transition-state theory on optB88-vdW//r2SCAN+rVV10 gives the reaction Mo(PhEt)2 → C16H19Mo* + H* (by C-H scission, with the H going to the surface's N; Mo(PhEt)2 = bis(ethylbenzene)molybdenum) on clean TiN(100) (1.16 nm² cell, gas at 10 Pa) (remark: r2SCAN+rVV10 missed its lab check on sticking probabilities; a structure isn't fully relaxed; crowded by its periodic images; the product can fall back, so it assumes a further step that takes 1 s; with estimated vibrations) a common logarithm of the net per-site reaction rate in s⁻¹ at 150 °C, competition from other reactions ignored of -10.6, a common logarithm of the net per-site reaction rate in s⁻¹ at 250 °C, competition from other reactions ignored of -10.6, a common logarithm of the net per-site reaction rate in s⁻¹ at 350 °C, competition from other reactions ignored of -11.2 and a common logarithm of the net per-site reaction rate in s⁻¹ at 450 °C, competition from other reactions ignored of -11.6.
r2SCAN+rVV10//rev-vdW-DF2 gives splitting of CHCHCH* into co-products C2H2* and CH* on the (111) face of nickel (remark: not checked against measurements) a ΔE of reaction with adsorbates at infinite separation of -0.17 eV.
r2SCAN with HSE06 band edges predicts that a Co_Sn center in rutile SnO2 (P4_2/mnm, #136) (remark: a further charge may be stable; this method missed its lab check) has a max. stable charge state q of 1 e and a lowest stable defect charge state of -1 e.
RPBE//rev-vdW-DF2 gives the reaction Mo(PhEt)* → Mo* + PhEt* on Mo(110) precovered with 8.0 O per nm² (1.12 nm² cell, PhEt: ethylbenzene) (remark: this method puts whole depositions too far uphill; the layer rearranges into a higher form than its reference, and a lower one may exist) a ΔE of reaction with adsorbates at infinite separation of 1.16 eV.
ωB97M-V//r2SCAN+rVV10 predicts that Si(OEt)4 adsorbed on fluorinated monoclinic HfO2(001), with 7.6 bridging F per nm² (coverage 0.95 per nm², reacted: split into SiC6H15O3 (on Hf and O) and C2H5O (on Hf), 1 Si-O bond opened) (remark: not checked against measurements; one of several forms of this termination; the surface is metastable, as it has a lower form; other products may be lower) has a reactive adsorption energy E_ads vs. gas-phase adsorbate (more negative = stronger binding) of -2.75 eV.
r2SCAN+rVV10 gives Mo_6 cluster on β-Si3N4(10-10) with 4.5 NH2 and 4.5 NH groups per nm² (lowest form found, unreacted with the surface) (remark: this method missed its lab check; may include a change of the surface itself) a formation energy per atom relative to the bulk metal of 2.62 eV and a per-atom atomization energy of the supported cluster, to free atoms and the bare surface of 3.36 eV.
HSE06 ΔSCF on r2SCAN+rVV10 geometries predicts that a C atom (in C4H10Ga; bonded to 2 H, C and Ga; one of 2 alike) of reacted GaEt3 (split into C4H10FGa (with F from the slab, with no bond to the surface) and C2H5 (on Si)) on Si(100)-(2×1), with one F on each dimer atom (coverage 0.85 per nm²) (remark: not checked against measurements; other products may be lower) has a core-level C 1s binding-energy shift (relative to C bonded to 2 H, C and Ga in gaseous GaEt3) of 0.27 eV.
r²SCAN gives a Ga atom (neighbours O at 1.82, 1.86 and 1.86 Å; H at 1.68 Å; nearest metal Zn at 2.91 Å; 1.68 Å from the defect) at an O vacancy holding one H (charge -1; as H on metal; the missing O was bonded to 3 Ga; nearest metals Ga at 1.9 Å, Ga at 1.9 Å, Ga at 2.3 Å, Zn at 3.2 Å and Ga at 3.3 Å) in amorphous gallium-zinc oxide (2:1 Ga:Zn) (remark: such values missed their lab check; a learned potential made the glass; metals trap two of the electrons, and in HSE06 such forms are almost never as stable as charge +1; the sign means little, as η is near 1) a ⁷¹Ga quadrupole coupling constant (C_Q) of -17.0 MHz and a η (EFG) of 0.99.
PBEsol on HSE06 geometries predicts that Ca on In's site in bixbyite In2O3 (Ia-3) (charge 0, spin 1/2, on the In site with 6 O at a mean 2.18 Å, about C1 symmetry, nucleus: O with 4 In at 2.13 to 2.29 Å, 2.73 Å from the atom with the most spin) (remark: a lower, rearranged state exists) has an a_iso(¹⁷O) of -6.14 MHz, an anisotropic ¹⁷O hyperfine coupling constant b (A∥ = a + 2b) of -20.9 MHz, a ¹⁷O quadrupole coupling constant of -1.62 MHz and an integrated spin magnetization in the atom's Voronoi volume of 0.131 electrons.
harmonic transition-state theory on rev-vdW-DF2 predicts that the dissociation of Al(CH3CH(CH2)CH3)2(acac)* into Al(CH3CH(CH2)CH3)(acac)* and CH3CH(CH2)CH3* on Al/Co-terminated CoAl(110) (acac: acetylacetonate) (remark: this method missed its lab check on barriers; the program warned about an electronic state; an earlier saddle may be higher) has a log₁₀ of the forward rate constant kf (s⁻¹) at 200 °C of 5.0, a log₁₀ of the forward rate constant kf (s⁻¹) at 300 °C of 6.3, a log₁₀ of the forward rate constant kf (s⁻¹) at 400 °C of 7.3, a log10 of the reverse reaction rate per site in s⁻¹ at unit coverages and 300 °C of -1.3 and a log10 of the reaction probability per gas-surface collision at 300 °C of 0.0.
PBEsol (partly with r2SCAN force constants) + T-matrix and Boltzmann transport predicts that a Sb_Ga center in monoclinic Ga2O3 (octahedral Ga site, neutral, 1e20 defects/cm³, 300 K, relaxation-time approximation) (remark: the same calculation in r2SCAN missed its lab check) has an upper cutoff frequency for 50% of the cumulative phonon thermal conductivity of 2.2 THz and a phonon mean free path Λ corresponding to a normalized cumulative thermal conductivity of 50% of 43 nm.
r2SCAN with HSE06 band edges gives a F_i center in tetragonal TiBaO3 (remark: the perfect host is probably unstable at 0 K; a lower state may be missing; the guest may have taken a host atom's site) a max. stable charge state q of 2 e.